Lu(OH)3 (lutetium hydroxide) [R-3] by DFT-HSE06 => computed bandgap 6.6 eV